orthorhombic SrTaP2Cl (Ima2, orthorhombic), (001) in-plane biaxial strain of +2.4%; PET-OMAD-S (machine-learned potential); volume: 23.1 Å³/atom
rhombohedral ScBN2 (R3m, rhombohedral); PBE (remark: doubtful); hole mass (harmonic mean over directions): 2.975 m_e
Sc3PbC (Pm-3m); PET-MAD-S 1.6 (machine-learned potential); shear modulus (Hill average): 68.83 GPa; Young's modulus (Hill average): 164.8 GPa; elastic constant C11: 195.4 GPa; elastic constant C12: 38.23 GPa; elastic constant C44: 63.01 GPa; Poisson's ratio (Hill average): 0.197
BP (P-6m2); r2SCAN; electron effective mass: 0.34 m_e [lab value: BP (zincblende, F-43m): electron mass = 0.67 m_e (300 K)]